First-principles data

| Compound | Symmetry | System | Method | Remark | Result |
|---|---|---|---|---|---|
| gas-phase reaction InEt2(hmds) + NH3 → InEt(NH2)(hmds) + C2H6 | - | hmds: bis(trimethylsilyl)amido | PBE0-D3(BJ) | not checked against measurements; the barrier from the reactants' complex may be much higher | ΔH‡ (298 K), one step, relative to separated reactants 72.8 kJ mol⁻¹; entropy of activation at 298 K and 1 bar (elementary step, from separated reactants) -164 J/(mol K) |
| C on O's site in a stack of orthorhombic Hf0.5Zr0.5O2 between W(001) electrodes with 6.0 more O per nm² | - | in the electrode's outer plane at interface 1, at a site bonded to 1 W + 2 Zr, 7.5×10¹³ per cm² | r2SCAN | one site in one model; the defect moves or rebonds away from this site; only its sign was checked against measurements | electron Schottky barrier shift (positive if the effective work function rises) -0.21 eV |
| N vacancy near the interface of Al0.25Ga0.75N strained in-plane to the GaN(0001) lattice | - | 1.0 Å into Al0.25Ga0.75N from interface 1, Ga-face GaN (0001) / Al0.25Ga0.75N, 4-fold Ga coordination | r2SCAN | one site in one model; shallow levels aren't counted | stable charge state for EF from EV to EC in GaN 1 e |
| pristine copper (111) substrate | - | C atom (bonded to H and 2 C; one of 3 alike) of intact adsorbed benzaldehyde, coverage 1.14 × 10¹⁴ cm⁻² | RPBE ΔSCF on r2SCAN+rVV10 geometries | its lab check passed, but had no case like this | EB(C 1s) (EF = 0, calibrated to one experimental line) 284.28 eV |
| alpha-Ga2O3 | - | arsenic interstitial, μi = μi(pure element) for every species | HSE06 | a lower state may be missing; not checked against measurements | formation energy with the Fermi level at midgap 2.99 eV; equilibrium charge state for a mid-gap Fermi level 3 e; E_f(q = +3, EF = E_VBM) -3.97 eV; E_f(q = +1, EF = E_VBM) 3.10 eV |
| otherwise H-covered Si(001)-2×1 | - | reaction GeH3Cl(g) → GeH3* + Cl* (dissociative adsorption) at the two atoms of one dimer (bare Si and bare Si), 2.36 nm² cell | r2SCAN+rVV10 | - | new Ge-Si bond length in the product 2.38 angstrom; new Cl-Si bond length in the product 2.08 angstrom |
| Al3Sc intermetallic | Pm-3m | free-standing (100) nanofilm (thickness 0.61 nm), 3 atomic planes thick, aluminum outermost on each side | r2SCAN | - | g(EF), electronic density of states per atom at the Fermi level 0.575 states/(eV atom) |
| HNMe2 adsorbed on Si0.5Ge0.5(100)-(2×1), with one Cl on each dimer atom | - | undissociated, 0.82 molecules/nm² | ωB97M-V//r2SCAN+rVV10 | not checked against measurements; one random arrangement of the alloy; a bond of the surface opens | Ead (negative values indicate attraction to the surface) -0.69 eV |
| O vacancy near the amorphous HfO2/amorphous In2O3 interface | - | 0.6 Å into the amorphous In2O3 from interface 1, total charge +2, reaction: H in the O vacancy + H on a nearby anion → the vacancy + H2 | r2SCAN | one path at one site in one model; the reactants have a lower arrangement; only H's modes are counted; not checked against measurements | ΔZPE of the forward barrier for H -0.106 eV; zero-point correction to the forward migration or reaction barrier for ²H -0.075 eV; zero-point contribution to the barrier of the back reaction with hydrogen -0.017 eV; ZPE correction to the reverse activation energy (D) -0.012 eV; zero-point energy correction to the reaction energy, with hydrogen -0.089 eV; ZPE(final state) − ZPE(initial state), D isotope -0.063 eV |
| reaction Ti(N(CH3)2)2(NH2)Cl* → Ti(N(CH3)2)2(NH2)* + Cl* on N/Ti-terminated TiN(100) | - | - | harmonic transition-state theory on rev-vdW-DF2 | this method missed its lab check on barriers | log10(k1/s⁻¹), forward step, T = 200 °C 3.8; log10(k1/s⁻¹), forward step, T = 300 °C 5.8; log10(k1/s⁻¹), forward step, T = 400 °C 7.1 |
| decomposition of surface-bound CO into carbon and O adatoms on Mo(111) | - | - | harmonic transition-state theory on rev-vdW-DF2 | this method missed its lab check on barriers | log10(k1/s⁻¹), forward step, T = 200 °C 6.4; log10(k1/s⁻¹), forward step, T = 300 °C 7.5; log10(k1/s⁻¹), forward step, T = 400 °C 8.3; log₁₀(k_−1/s⁻¹), reverse step, per site with θ = 1 for each reacting adsorbate, T = 300 °C -0.1; log10 γ at 300 °C, γ = reaction probability per gas-surface collision 0.0 |
| gas-phase ion-pair formation e⁻ + GaH2Ph → GaHPh⁺ + H⁻ + e⁻ | - | - | r2SCAN-D4//ωB97X-D3(BJ) | not checked against measurements | thermodynamic threshold energy at 0 K 9.02 eV |
| the aqueous cleavage of the Si-N bond of Si(NH2)3-NHSi(OH)3 (a cluster model of silicon nitride) by H3PO4 | - | 3 further explicit waters, etchant at 1 mol/L, an alternative to the lowest path found, associative path | r2SCAN-D4/SMD//B3LYP-D4 | this method missed its lab check; ωB97M-V's Si-N barriers are far below those from measured etch rates | overall free-energy barrier ΔG‡ (25 °C, largest climb from the reactants or any earlier minimum) 45.9 kJ mol⁻¹ |
| single gas-phase pair of neutral Sn and Cs atoms | - | lowest electronic state obtained, classical binary collision, repulsive part of the potential only, cesium on tin at rest, incident energy in the lab frame | scalar-relativistic r2SCAN | not checked against measurements | Sn(E = 212 eV) 647 eV Å²; Sn(E = 636 eV) 1210 eV Å²; Sn(E = 2120 eV) 2260 eV Å²; Sn(E = 6359 eV) 3600 eV Å² |
| gaseous GaBr2⁺ | - | singlet, cation of: gallium dibromide | ωB97X-D3(BJ) | - | ZPE correction 0.058 eV |
| a-Al2O3 with an OH site density of 7.2 sites/nm² | - | reaction CH3S* + H2 → MeSH + H* at a full inhibitor layer of methanethiol (bound by MeSH + OH* → CH3S* + H2O; 4.5 per nm²), 10 Pa gas pressure, 1.11 nm² cell | transition-state theory on rev-vdW-DF2//r2SCAN+rVV10 | r2SCAN+rVV10 missed its lab check on layers' densities and losses; one patch of a glass that a learned potential made; the slab has a lower form | Arrhenius activation energy referenced to the adsorbed state at 250 °C 1.50 eV; decadic logarithm of the rate coefficient in s⁻¹ for reaction out of the adsorbed state at 250 °C -4.0; log10 of the reverse rate constant in s⁻¹ at 250 °C 3.8; Arrhenius desorption energy E_des of the gaseous product, T = 250 °C 0.51 eV; log10(k_des/s⁻¹) of the gaseous product at 250 °C 10.9; log10 of the reactive uptake coefficient at 250 °C -16.8 |
| amorphous InGaZnO4 | - | O atom (bonded to 2 In, 1 Ga and 1 Zn; 2.71 Å from the defect) at an O vacancy holding one H (charge +1; as H on metal; the missing O was bonded to 1 In and 2 Zn; nearest metals Zn at 2.0 Å, In at 2.1 Å, Zn at 2.3 Å, Ga at 2.8 Å and Ga at 3.0 Å) | r2SCAN | such values missed their lab check; a learned potential made the glass | ¹⁷O C_Q 2.47 MHz; asymmetry parameter of the nuclear quadrupole interaction 0.69 |
| bulk SnO2 (P42/mnm) in which Mo substitutes for 6.25 mol% of the Sn (dopant density 1.7×10²¹ cm⁻³) | - | non-SOC calculation, ordered array of neutral impurities, host at its undoped r2SCAN lattice constants | r2SCAN | not checked against measurements; dopant states pin the Fermi level, so the carrier count is an estimate | calculated average position of the spin-majority impurity-derived gap band with respect to the valence band top 1.30 eV; calculated low-energy edge of the spin-majority impurity band (IB) in the forbidden gap, measured from the VB top 1.21 eV; calculated energy from the top of the valence band to the top of the majority-spin impurity band within the bandgap 1.36 eV; filling fraction of the dopant-induced majority-spin band in the gap 100 %; Mo character of the majority-spin in-gap impurity band 76 %; percentage of the dopant-induced majority-spin band in the gap residing on the atoms next to molybdenum 8 % |
| one Fe atom on free-standing monolayer 1T-HfS2 with two S vacancies, one in each face and as close as they can be | - | - | RPBE on r2SCAN+rVV10 geometries | not checked against measurements; assumes that the spin changes freely | activation energy for penetration of the sheet from the site where it lands 1.67 eV |
| single gas-phase pair of neutral Be and Ta atoms | - | spin-polarized (unrestricted), lowest state found | scalar-relativistic Hartree-Fock | unlike r2SCAN's | number of excess majority-spin electrons at a distance of 0.35 Å 3; number of excess majority-spin electrons at a distance of 1.5 Å 7; number of excess majority-spin electrons at a distance of 1.6 Å 7; number of excess majority-spin electrons at a distance of 1.8 Å 3; number of excess majority-spin electrons at a distance of 2 Å 3 |
| aqueous-phase oxidation by peroxyacetic acid of the Si-Si bond in silicon modeled as a SiH2(OH)-SiH2OH cluster | - | multistep oxidation in 1 M etchant with 3 extra explicit solvent waters | PBE0-D3(BJ)/SMD//B3LYP-D4 | this method missed its lab check; the change with temperature is unreliable | log₁₀(k_TST/s⁻¹) per bond (80 °C, [etchant] = 1 M) 2.2 |
| C | Fd-3m | Co on C's site, in its lowest form at each charge | HSE06 | - | E(0/+1) - E_VBM 1.88 eV; d(ET − EV)/dp, +1/0 level 3 meV/GPa; linear pressure coefficient of E_CBM − ε(+1/0) 2 meV/GPa |
| amorphous In-Ga-Zn oxide (In:Ga:Zn = 5:1:3) | - | In atom (bonded to 6 O; 2.58 Å from the defect) at interstitial H (charge -1; as a hydroxyl; nearest metals In at 2.4 Å, In at 2.6 Å, In at 2.6 Å, Ga at 2.7 Å and In at 3.0 Å) | LAK on r2SCAN geometries | such values missed their lab check, which had only other elements; a learned potential made the glass; the structure isn't a minimum in HSE06; it may ionize in a larger cell; metals trap two of the electrons, and in HSE06 such forms are almost never as stable as charge +1 | ¹¹⁵In quadrupolar coupling constant C_Q -207 MHz |
| orthorhombic Hf0.5Zr0.5O2 between TiN(111) electrodes | - | Ti atom (bonded to 6 N at 2.11 to 2.14 Å; 2.4 Å into the electrode from the electrode's outer plane that the polarization points towards) in a stack | PBEsol ΔSCF on r2SCAN geometries | atoms' shifts narrowly missed their lab check; one small model of the interface; the stack's own moments are left out | EB(Ti 2p3/2) relative to EF, calibrated to one measured peak 455.59 eV; Ti 2p core-level shift relative to the mean binding energy inside the electrode 0.03 eV; initial-state Ti 2p CLS (vs. electrode interior average) 0.03 eV; final-state contribution to the Ti 2p core-level shift relative to the mean line inside the electrode 0.00 eV |
| amorphous Si3N4 | - | reaction Si-N + H2 → Si-H + H-N of one molecule with one Si-N bond, at one 1.66 Å bond picked for a low transition state and for a low product, with the attacked Si bonded to 4 N, and the leaving N to 2 Si at an angle of 113° to the bond, with the molecule beside it, before it reacts | r2SCAN+rVV10 | a learned potential made the glass | distance between the attacked Si and the leaving N 1.68 angstrom; Si–H attack distance (target atom to the attacking atom of the molecule) 2.01 angstrom; d(H_attacking–H_transferred) 0.76 angstrom; d(N_leaving–H_transferred) 1.79 angstrom |
| a-SiO2 terminated by OH at an areal density of 4.1 nm⁻² | - | band of the C-H stretch of CH3 bonded to N (2 modes per cell) at the reacting site before the step O-H* + O-SiMe2(NMe2)* → (O)2SiMe2* + HNMe2 (earlier: SiMe2(NMe2)2 binds at O-H and loses NMe2 as HNMe2), A_cell = 1.5 nm² | r2SCAN+rVV10 | such values missed their lab check in r2SCAN+rVV10; one small patch, and a learned potential made the glass | lowest harmonic normal-mode frequency within the band 3046 cm-1; max. harmonic freq. in the band 3056 cm-1 |
| a-Al2SiO5 | - | one N2 molecule, migration bottleneck of one amorphous cell, 2 Al, 3 Si and 5 O in the ring, nearest atom of the unperturbed glass 1.59 Å from the centre, shortest contact N···Al = 2.05 Å | r2SCAN+rVV10 | not checked against measurements; a learned potential made the glass | gas permeation barrier, taken as the maximum insertion energy along the easiest path through the glass with respect to the free gas 3.38 eV; activation energy for diffusion, from the most stable site to the top of the easiest path through the glass 2.61 eV; zero-point energy correction to the permeation barrier 0.08 eV |
| tantalum nickel silicide (Ta3Ni2Si) | Fd-3m | r2SCAN-relaxed structure | r2SCAN + Boltzmann transport with a constant mean free path | this method missed its lab check; the mean Hall coefficient's sign depends on the scattering that is assumed | ordinary RH at 295 K (low-field limit, negative if electron-like) -6.71 ×10⁻¹⁰ m³/C |
| Si-doped antipolar orthorhombic Pbca HfO2 with 6.25% of the cation sites occupied by Si | - | in-plane lattice fixed to the polar phase's (111) plane at +2% biaxial strain, most stable orientation of this phase, one Hf30Si2O64 special quasirandom structure | LDA | not checked against measurements | min(apc, bpc, cpc) 4.992 angstrom; intermediate pseudocubic lattice parameter 5.025 angstrom; largest pseudocubic lattice parameter 5.189 angstrom |
| an extra Al atom in amorphous MgSiO3 | - | charge +1, Fermi level at mid-gap, mean over cells' lowest sites | HSE06 on r2SCAN geometries | not checked against measurements; a learned potential made the glass | solution energy relative to a free aluminum atom -4.53 eV |
| peroxide state of self-trapped holes (charge +2) in amorphous Ga-Zn oxide with cation ratio Ga:Zn = 5:1 | - | on atoms within a few Å of an O site at the top of the valence band, originally bonded to Ga at 1.75 Å, Ga at 1.79 Å | DD-PBE0 | a learned potential made the glass; not checked against measurements, and a related check on crystals missed; one site in one model | E_CBM - E(0/+2) 3.04 eV; E(0/+2) - E_VBM 1.61 eV |
| single gas-phase pair of neutral B and Pd atoms | - | lowest electronic state found, relative to the separated-atom limit | scalar-relativistic r2SCAN | not checked against measurements | potential energy of interaction with the atoms 0.4 Å apart 901.1 eV; potential energy of interaction with the atoms 0.45 Å apart 652.8 eV; potential energy of interaction with the atoms 0.5 Å apart 485.5 eV; potential energy of interaction with the atoms 0.6 Å apart 281.6 eV; potential energy of interaction with the atoms 0.7 Å apart 163.8 eV; potential energy of interaction with the atoms 0.8 Å apart 91.94 eV |